Computed values

formula; symmetry; case; functional; electron work function [eV]
KCdGe; P21/c; (010) surface; r²SCAN; 2.60
PtTa; P4/mmm, No. 123; (211) surface; r²SCAN; 4.42